Simulation summary

## YNiHf2N4 in Cmcm
DFT (r2SCAN) results
N 2p electron count per atom (filled states): 4.2
DOS-weighted average of E − E_F over occupied N 2p states: -3.98 eV

## SmPtGe2 in Immm
DFT (r2SCAN) results
ε_2^inter(3 eV): 16
ε_2^inter(5 eV): 9.8

## C14H12O8S4 in P-1, No. 2
r2SCAN+rVV10 results
energy offset between the first and second valence bands: 2.00 eV

## ScPd3Au2 in Cmmm, No. 65
DFT (r2SCAN) results
electric field gradient (EFG) V_zz at scandium nuclei: 0.69 ×10²¹ V/m²
η of the EFG at Sc: 0.68
Sc quadrupolar coupling constant C_Q (absolute value): 3.68 MHz
Sc NQR frequency ν_NQR (highest line): 0.751 MHz

## Y2FePt9 in P4/mmm, No. 123
DFT (r2SCAN) results
mean atoms-in-molecules (AIM) basin volume for Y: 12.1 Å^3
mean atoms-in-molecules (AIM) basin volume for Fe: 9.7 Å^3
mean atoms-in-molecules (AIM) basin volume for Pt: 18.1 Å^3

## C3H4BN2Cl3 in P-1, No. 2
r2SCAN+rVV10 results
electric field gradient (EFG) V_zz at boron nuclei: -0.51 ×10²¹ V/m²
η of the EFG at B: 0.22
B quadrupolar coupling constant C_Q (absolute value): 0.500 MHz
B NQR frequency ν_NQR (highest line): 0.252 MHz

## CuZnMnSnSe4 in I-4, No. 82
r2SCAN+rVV10 results
band gap pressure coefficient: 30.0 meV/GPa
calculated volumetric deformation potential of the energy gap: -1.59 eV
calculated direct-gap volume deformation potential a_V: -1.19 eV
logarithmic derivative of the magnetic moment with respect to volume: 0.15
bulk modulus (K): 53.0 GPa

## K2TlPuCl6 in P21/c, No. 14
r2SCAN+U results
minimum Pu–Cl interatomic distance: 2.72 Å
minimum Tl–Cl interatomic distance: 3.12 Å
minimum K–Cl interatomic distance: 3.14 Å